When ilmenite-type ZnGeO3 [R-3] is calculated with r²SCAN, the shear modulus G is 63 GPa and the Young's modulus is 170 GPa.
We ran r²SCAN on rhombohedral Y<sub>2</sub>CoRu<sub>3</sub> [R-3m] and found that its shear modulus G is 37 GPa and its Young's modulus is 102 GPa.
We ran r²SCAN on CsNaSe [P4/nmm] and found that its shear modulus G is 10 GPa and its Young's modulus is 25 GPa.
When monoclinic VFe<sub>3</sub>Si<sub>2</sub> [C2/m] is calculated with r²SCAN, the shear modulus G is 148 GPa and the Young's modulus is 367 GPa.
We ran r²SCAN+rVV10 on triclinic Rh<sub>7</sub>WSe<sub>36</sub>Cl<sub>24</sub> [P1] and found that its shear modulus G is 9 GPa and its Young's modulus is 23 GPa.
We ran r²SCAN+U on triclinic Lu<sub>3</sub>CuO<sub>6</sub> [P-1] and found that its shear modulus G is 76 GPa and its Young's modulus is 197 GPa.
When trigonal Mg<sub>2</sub>VO<sub>3</sub> [P-3m1] is calculated with r²SCAN, the shear modulus G is 126 GPa and the Young's modulus is 304 GPa.
When Sm2Pd4Ga3 [C2/m] is calculated with r²SCAN, the shear modulus G is 22 GPa and the Young's modulus is 61 GPa.
When monoclinic CaLa<sub>2</sub>CoO<sub>6</sub> [P2<sub>1</sub>/c] is calculated with r²SCAN, the shear modulus G is 59 GPa and the Young's modulus is 157 GPa.
We ran r²SCAN on FeB-type YCu [Pnma] and found that its shear modulus G is 25 GPa and its Young's modulus is 68 GPa.
When orthorhombic Sc<sub>7</sub>Si<sub>2</sub>Te<sub>2</sub> [Imm2] is calculated with r²SCAN, the shear modulus G is 43 GPa and the Young's modulus is 109 GPa.
We ran r²SCAN+rVV10 on monoclinic HfTe<sub>4</sub> [P2<sub>1</sub>/m] and found that its shear modulus G is 18 GPa and its Young's modulus is 42 GPa.